- gallium(III) phosphide, slab model of the (110) surface, thickness: approx. 10 Å: HSE06@PBE electron affinity (EA) 4.17 eV
- hafnium disulphide, freestanding sheet: HSE06 electron affinity (EA) 4.89 eV
- scheelite-type calcium selenate(001), 11.6 Å thick layer: HSE06@PBE electron affinity (EA) 3.46 eV
- Ga2AlP3(100) (Imm2, No. 44), 11.7 Å thick layer: PBE+D3 electron affinity (EA) 4.22 eV
- Ge2BiSbTe5(010) (Cm, No. 8), 6.1 Å thick layer: LAK electron affinity (EA) 3.68 eV
- boric oxide (R-3c, No. 167), freestanding sheet, 1 ML: LDA electron affinity (EA) 2.27 eV
- Ge4H, freestanding sheet: rSCAN electron affinity (EA) 3.98 eV
- HgGeSe2(100) (Pmn2_1, No. 31), 3.9 Å thick layer: HSE06 electron affinity (EA) 5.21 eV
- Ge3SSeTe (P3m1), (11-20) surface, 4.0 Å film: PBEsol electron affinity (EA) 3.94 eV
- monoclinic zirconium oxide(001), 8.0 Å thick layer: PBEsol (remark: doubtful: a label or description may not fit the structure that was computed) electron affinity (EA) 3.29 eV; vs measured: ZrO2 (phase not stated): electron affinity 2.4 eV
- cubic sodium tetrathiophosphate(001), 10.4 Å thick layer: PBE+D3(BJ) electron affinity (EA) 3.25 eV
- ordered Al0.5Ga0.5N(10-10) (R-3m, No. 166), 4.3 Å thick layer: PBE electron affinity (EA) 3.75 eV